Calculated properties

Crystal; Space group; Theory; Energy relative to the Ima2 phase [meV/atom]
fluorite-type SiO2; Fm-3m, No. 225; MACE-MPA-0 (machine-learned potential); 1153